{"formula": "acetylacetone (enol) adsorbed on Si(100)-(2×1), with one H on each dimer atom", "case": "0.85 intact molecules per nm²", "xc": "HSE06-D3//r²SCAN+rVV10", "remark": "not checked against measurements; at best metastable, as a reacted form is lower in r2SCAN+rVV10", "energy of adsorption, negative when adsorption is favorable [eV]": -0.44}
{"formula": "bare Cu(111)", "case": "reaction Hf(OtBu)4 → C16H35HfO4* + H* (by C-H scission; Hf(OtBu)4 = tetrakis(tert-butoxo)hafnium), 1.48 nm² cell", "xc": "rev-vdW-DF2//r²SCAN+rVV10", "remark": "r2SCAN+rVV10 missed its lab check on barriers", "activation energy E_a referenced to the adsorbed state [eV]": 1.34, "transition-state energy referenced to the reactants at infinite separation [eV]": 0.47}
{"formula": "gas-phase dissociative electron attachment e⁻ + Ru(PhEt)(chd) → Ru(PhEt)⁻ + chd", "case": "PhEt: ethylbenzene, chd: 1,3-cyclohexadiene", "xc": "r²SCAN-D4//ωB97X-D3(BJ)", "remark": "not checked against measurements", "reaction threshold energy from thermochemistry at 0 K [eV]": 3.09}
{"formula": "the gas-phase reaction Al(CH3CH(CH3)O)I2 → AlI2 + CH3CH(CH3)O", "xc": "CCSD(T)//PBE0-D3(BJ)", "remark": "not checked against measurements", "ΔH_r(T = 298 K) [kJ mol⁻¹]": 473.6}
{"formula": "Sb(NMe2)3 adsorbed on α-cristobalite SiO2(101) with 4.9 single silanols per nm²", "case": "coverage 0.61 per nm², reacted: SbC6H19N3 (with H from the surface, on O)", "xc": "rev-vdW-DF2//r²SCAN+rVV10", "remark": "the same calculation in r2SCAN+rVV10 missed its lab check; other products may be lower", "ΔE_ads, reactive, from the gas phase (exothermic < 0) [eV]": -1.23}
{"formula": "SiCl3OCH(CH2N(CH3)2)(CH3)(ad) → dmap(ad) + SiCl3(ad) on the Ni/Si termination of NiSi(111)", "case": "dmap: 1-dimethylamino-2-propoxide", "xc": "r²SCAN+rVV10//rev-vdW-DF2", "remark": "not checked against measurements", "energy change of the surface reaction, each species adsorbed on its own [eV]": -0.85}
{"formula": "SiH3NMe2 adsorbate on the bare Pd(111) surface", "case": "coverage 0.95 per nm², reacted: split into SiC2H7N (on Pd) and 2 × H (on Pd), 2 Si-H bonds opened", "xc": "r²SCAN+rVV10", "nonlocal vdW term of the adsorption energy [eV]": -0.48}
{"formula": "gaseous NbF3⁻", "case": "doublet, anion of: niobium trifluoride", "xc": "ωB97X-D3(BJ)", "remark": "a ground state's spin is unsure", "harmonic wave number ν̃ of vibration 1 of 6 in order of increasing energy [cm^-1]": 34, "harmonic wave number ν̃ of vibration 2 of 6 in order of increasing energy [cm^-1]": 140, "harmonic wave number ν̃ of vibration 3 of 6 in order of increasing energy [cm^-1]": 158, "harmonic wave number ν̃ of vibration 4 of 6 in order of increasing energy [cm^-1]": 531, "harmonic wave number ν̃ of vibration 5 of 6 in order of increasing energy [cm^-1]": 573, "harmonic wave number ν̃ of vibration 6 of 6 in order of increasing energy [cm^-1]": 628}
{"formula": "BeCu", "sg": "No. 221", "case": "[001](110) slip", "xc": "RPBE on r²SCAN geometries", "remark": "not checked against measurements; the true top may lie between two points", "unstable stacking fault energy γ_usf with in-plane relaxation also allowed [mJ/m²]": 648}
{"formula": "reaction chd* → cyclo[CH2CHCHCHCHCH]* + H* on Ru(0001) precovered with 9.8 O per nm²", "case": "1.02 nm² cell, chd: 1,3-cyclohexadiene", "xc": "harmonic transition-state theory on optB88-vdW//rev-vdW-DF2", "remark": "the same calculation in rev-vdW-DF2 missed its lab check on clean surfaces' barriers; any barrier to entering the layer is left out", "base-10 logarithm of the reaction probability per incident gas molecule at 300 °C, if not blocked by the layer": 0.0}
{"formula": "cyclo[C(CCH)CCHCHCH]* → cyclo[C(CC)CCHCHCH]* + H* on Al/Ni-terminated NiAl(110)", "xc": "RPBE//rev-vdW-DF2", "remark": "not checked against measurements", "energy change of the surface reaction, each species adsorbed on its own [eV]": 0.32}
{"formula": "Mg at the Σ11 (113)[1-10] symmetric tilt grain boundary in fcc Ir", "case": "substitutional solute on the Ir site, 1.17 atoms nm⁻²", "xc": "LAK + Landauer transport", "remark": "the same calculation in r2SCAN missed its lab check on pure metals' clean boundaries; may not be converged", "change in specific resistance relative to the clean grain boundary [fΩ m²]": 0.097, "AR [fΩ m²]": 0.396, "⟨R⟩, average electron reflection probability [%]": 44.2, "G/A (Landauer) [×10¹⁵ S/m²]": 1.117}
{"formula": "calcium- and tin-codoped wurtzite GaN, with 12.5% and 12.5% of cation sites occupied, respectively", "case": "no applied stress, one SQS realization with cell contents Ga36Ca6Sn6N48, uniformly poled (one domain)", "xc": "r²SCAN+rVV10", "remark": "not checked against measurements", "stiffness coefficient C11 [GPa]": 280, "stiffness coefficient C12 [GPa]": 124, "stiffness coefficient C13 [GPa]": 101, "stiffness coefficient C33 [GPa]": 281, "stiffness coefficient C44 [GPa]": 74}
{"formula": "4H-SiC(0001) with a full monolayer of hydrogen atop the surface silicon atoms", "case": "surface Si atom (bonded to 3 C, and to F of the adsorbate; 0.1 Å below the adsorbate-free surface's top heavy atom) beside reacted XeF2 (split into Xe (with no bond to the surface), HF (with H from the slab, with no bond to the surface) and F (on Si)), coverage 1.02 × 10¹⁴ cm⁻²", "xc": "r²SCAN+rVV10", "remark": "other products may be lower", "silicon–carbon bond length [Å]": 1.86, "Si–F bond length to the adsorbate [Å]": 1.62}
{"formula": "Si–Si bond cleavage by water in the Si cluster model SiH(SiH3)2-SiH3 in the aqueous phase", "case": "3 additional explicit water molecules, pure water, direct pathway without an adduct, not the lowest path found", "xc": "r²SCAN-D4/SMD//B3LYP-D4", "remark": "this method missed its lab check", "maximum Gibbs energy rise from the reactants or any minimum to a later transition state at 25 °C [kJ mol⁻¹]": 138.1}
{"formula": "two-atom system of uncharged Cr and Fe in free space", "case": "lowest-energy spin-unrestricted solution found", "xc": "scalar-relativistic r²SCAN", "expectation value of the S² operator with the atoms 0.5 Å apart": 2.01, "expectation value of the S² operator with the atoms 0.6 Å apart": 2.01, "expectation value of the S² operator with the atoms 0.7 Å apart": 2.02, "expectation value of the S² operator with the atoms 0.8 Å apart": 2.02, "expectation value of the S² operator with the atoms 0.9 Å apart": 2.02, "expectation value of the S² operator with the atoms 1 Å apart": 2.02}
{"formula": "silicon-doped InAs (F-43m) with a dopant concentration of 5.6×10²⁰ atoms/cm³ (3.12% of the arsenic replaced)", "case": "without spin-orbit coupling, r2SCAN+rVV10 cell size and shape kept as before doping, periodically spaced neutral dopants", "xc": "TASK on r²SCAN geometries", "remark": "not checked against measurements", "VBM shift upon doping, with host-core alignment [eV]": 0.099, "spectral weight retained by the valence band edge [%]": 96, "fraction of the valence band edge state on silicon [%]": 3.9, "change in CBM energy due to doping, with the host atom cores as reference [eV]": 0.106, "spectral weight retained by the conduction band edge [%]": 98, "Si share of the CB edge [%]": 1.2}
{"formula": "reaction Rh(EtCp)* → Rh* + (EtCp)* on Rh(111)", "xc": "harmonic transition-state theory on optB88-vdW//rev-vdW-DF2", "remark": "the same calculation in rev-vdW-DF2 missed its lab check on barriers; DFT didn't follow the whole path", "log10(k_1/s⁻¹), forward step, T = 200 °C": 2.7, "log10(k_1/s⁻¹), forward step, T = 300 °C": 4.4, "log10(k_1/s⁻¹), forward step, T = 400 °C": 5.6, "log10 of the reverse rate constant in s⁻¹ at 300 °C, per site at unit coverages": 6.9}
{"formula": "amorphous In-Ga-Zn oxide (In:Ga:Zn = 1:1:2)", "case": "O atom (bonded to 1 In and 2 Ga; 3.40 Å from the defect) at an O vacancy holding two H (charge +2; as one H on metal and a hydroxyl; the missing O was bonded to 1 In and 3 Zn; nearest metals Zn at 2.0 Å, Zn at 2.0 Å, In at 2.1 Å, Zn at 2.4 Å and Zn at 3.6 Å)", "xc": "r2SCAN", "remark": "not checked against measurements; a learned potential made the glass; without the cell's charged background, about 0.2 eV higher per unit of positive charge; with the core hole its sign may differ", "initial-state O 1s core-level binding energy shift relative to the O average in the defect-free film [eV]": 0.40, "change in the atom's initial-state O 1s binding energy on introducing the defect [eV]": 0.06}
{"formula": "Mg at the Σ3(112)[1-10] symmetric tilt GB in fcc Al", "case": "substitutional solute on the Al site, 2.56 atoms nm⁻²", "xc": "r²SCAN + Landauer transport", "remark": "this method missed its lab check on pure metals' clean boundaries; the solute changed the boundary's structure; may not be converged", "change in specific resistance relative to the clean grain boundary [fΩ m²]": 0.006, "AR [fΩ m²]": 0.345, "⟨R⟩, average electron reflection probability [%]": 32.8, "G/A (Landauer) [×10¹⁵ S/m²]": 0.9507}
{"formula": "monoclinic zirconium dioxide", "sg": "No. 14", "case": "Cl(O), charge 0, spin 1/2, on the O site with 3 Zr at a mean 2.09 Å, about C1 symmetry, nucleus: Zr with 7 O at 2.06 to 2.30 Å, 3.3 Å from the atom with the most spin", "xc": "PBEsol on HSE06 geometries", "remark": "hardly checked against measurements for such a metal; much of the isotropic part may be the PAW potential's error; the isotropic part is numerically unsure by about 3 MHz; the orbital term is left out, and may be large; the isotropic part lacks core polarization", "isotropic hyperfine parameter a for zirconium-91 [MHz]": 4.36}
{"formula": "N2H4 + Cl → NH2NH + HCl reaction with all species adsorbed on W(110)", "xc": "rev-vdW-DF2", "remark": "not checked against measurements", "energy change of the surface reaction, each species adsorbed on its own [eV]": 1.04}
{"formula": "amorphous InGaZnO4", "case": "O atom (neighbours Ga at 1.93 Å (which has 5 O), Zn at 1.93 Å (5 O), Zn at 1.96 Å (3 O), In at 2.54 Å (6 O); 2.88 Å from the defect) at interstitial H (charge -1; as H on metal; nearest metals Zn at 1.6 Å, Zn at 1.7 Å, In at 3.2 Å, In at 3.2 Å and Ga at 3.3 Å)", "xc": "r2SCAN", "remark": "not checked against measurements; a learned potential made the glass; usually not the lowest form at this charge; without the cell's charged background, about 0.2 eV higher per unit of positive charge; with the core hole its sign may differ", "initial-state O 1s core-level binding energy shift relative to the O average in the defect-free film [eV]": -0.16, "change in the atom's initial-state O 1s binding energy on introducing the defect [eV]": -0.32}
{"formula": "amorphous Ta2O5 with 4.7 OH/nm²", "case": "reaction MoCl5 → MoCl4* + Cl* at a full inhibitor layer of aniline (bound by aniline + OH* → C6H6N* + H2O; 3.9 per nm²), slab cell with a surface area of 1.27 nm²", "xc": "HSE06-D3(BJ)//r²SCAN+rVV10", "remark": "not checked against measurements; from a constrained structure, not a true saddle; its electronic state is in doubt; one patch of a glass that a learned potential made; the adsorbed precursor is ionized, so this holds only at about one per cell; the constraint may raise the top; the slab has a lower form", "activation energy E_a referenced to the adsorbed state [eV]": 1.96}